[DFT (PBEsol)] Hf2ZrS6 [Cm], -1% uniaxial strain along [100] (remark: doubtful): static dielectric constant = 37
[optPBE-vdW] TiPtS3Se [P3m1]: density of states within about 0.2 eV of the Fermi level = 0.759 states/eV per atom, spin polarisation near the Fermi level = 29.21 %, shear modulus (Hill average) = 10.62 GPa, Young's modulus (Hill average) = 29.21 GPa, elastic constant C11 = 96.49 GPa, elastic constant C12 = 44.17 GPa
[PET-MAD-S 1.6 (machine-learned potential)] LiYTe2 [P4/mmm]: shear modulus (Hill average) = 27.61 GPa, Young's modulus (Hill average) = 68.66 GPa, elastic constant C11 = 75.35 GPa, elastic constant C12 = 32.11 GPa, elastic constant C13 = 15.94 GPa, elastic constant C33 = 127.1 GPa
[HISS+SOC] Ti3Zr [Pmm2]: theoretical band gap = 0.0 eV; vs measured: Ti0.75Zr0.25 (alloy, α (hcp), P63/mmc): band gap = 0 eV (a metal, no gap)
[rSCAN] AgI3 [R-3m]: volume = 40 Å³ per atom
[HSE06 hybrid DFT] Li2SrOsO6 [Fm-3m]: theoretical band gap = 1.9 eV
[HSE06 hybrid DFT] Al4Se5S [P1]: theoretical band gap = 2.9 eV
[r2SCAN meta-GGA] 2H-InAs, -3% biaxial strain in the (0001) plane: strain normal to the (0001) plane = 1.641 %
[PET-OMat-S (machine-learned potential)] Ca3S2Te [P-3m1], -1.5% biaxial strain in the (0001) plane: volume = 26 Å³ per atom
[r2SCAN meta-GGA] Ba2SrMn2O8 [R-3m]: highest zone-centre vibration of the computed cell = 874.4 cm⁻¹, largest spin moment on one atom = 1.538 μB
[PET-MAD-S 1.6+D3(BJ) (machine-learned potential)] In5NP2As2 [R3m]: lowest optical phonon at the zone centre (negative if imaginary) = 33.08 cm⁻¹
[WC] CsK2Cl3 [P-3m1]: theoretical smallest direct gap = 4.900 eV
[r2SCAN meta-GGA] AuAgZn2 [Fm-3m]: formation energy = -0.2 eV per atom
[DFT-LDA] CdN2 [P6/mmm]: theoretical band gap = 0.0 eV
[PBEsol+D3(BJ)] Be [P63/mmc], +5.4% shear strain between [0001] and [11-20]: density of states within about 0.2 eV of the Fermi level = 0.069 states/eV per atom, Drude plasma energy (mean over directions) = 5.873 eV, resistivity times mean free path, ρλ (mean over directions) = 18.07 10⁻¹⁶ Ω m², energy relative to the unstrained cell = 12.73 meV/atom, shear stress = 9.879 GPa
[SOGGA] PbGeSi [C2/m], on the lattice of SnGeSi: theoretical band gap = 0.0 eV
[HSE06 hybrid DFT] zinc-blende BeSe: theoretical band gap = 3.5 eV; vs measured: band gap = 4.2 eV
[DFT (PBEsol)] RbNa2BN2 [I4/mmm]: static dielectric constant = 10
[DFT (PBEsol)] Ni2AuGa [P4/mmm]: density of states within about 0.2 eV of the Fermi level = 0.485 states/eV per atom, mean Fermi velocity = 2.111 10⁵ m/s, shear modulus (Hill average) = 76.17 GPa, Young's modulus (Hill average) = 201.7 GPa, elastic constant C11 = 271.7 GPa, elastic constant C12 = 130.4 GPa
[DFT (PBEsol)] ZrSeTe [F-43m]: bulk modulus = 34 GPa
[PET-OMat-S (machine-learned potential)] Ga3AsBi2 [I-4m2]: volume = 30 Å³ per atom
[PET-OMAD-S (machine-learned potential)] ScTaP2 [I41/amd] (remark: without LO-TO splitting): highest zone-center phonon = 404 cm⁻¹
[SevenNet-0 (machine-learned potential)] Mg3ZnSe4 [Cmmm] (remark: without LO-TO splitting): highest zone-center phonon = 292 cm⁻¹
[r2SCAN meta-GGA] Mg2CoAl3 [P63/mmc]: density = 3.261 g/cm³, mean distance to the nearest neighbour = 2.645 Å, lattice constant a = 5.227 Å, lattice constant c = 8.112 Å, mean distance from the Co site to its 6 nearest neighbours = 2.506 Å
[LDA (VWN)] Hf2NbCN2 [I4mm]: density of states within about 0.2 eV of the Fermi level = 0.299 states/eV per atom
[DFT-LDA] InAl3P2Sb2 [P-4m2]: hole mass (harmonic mean over directions) = 0.204 m_e, shear modulus (Hill average) = 34.25 GPa, Young's modulus (Hill average) = 87.56 GPa, elastic constant C11 = 119.5 GPa, elastic constant C12 = 28.37 GPa
[r2SCAN meta-GGA] LiBeSb [P63mc] (remark: doubtful: two programs disagree under PBEsol): lattice thermal conductivity along the c axis at 300 K = 10.75 W/(m K)
[MS0] BSiAsN4 [R3]: volume = 13 Å³ per atom
[DFT (PBEsol)] BaSrCd2Zn2 [P-3m1], on the lattice of BaSrAg2Zn2 (remark: doubtful): density of states within about 0.2 eV of the Fermi level = 0.806 states/eV per atom
[r2SCAN meta-GGA] BaSrScTaO6 [Cm] (remark: without LO-TO splitting): highest zone-center phonon = 829 cm⁻¹
[r2SCAN meta-GGA] CaLaN4 [C2]: density of states within about 0.2 eV of the Fermi level = 0.480 states/eV per atom, Drude plasma energy (mean over directions) = 4.824 eV, resistivity times mean free path, ρλ (mean over directions) = 11.73 10⁻¹⁶ Ω m²
[DFT (PBEsol)] MgZrCo [Cmcm], at 9 GPa: volume = 16 Å³ per atom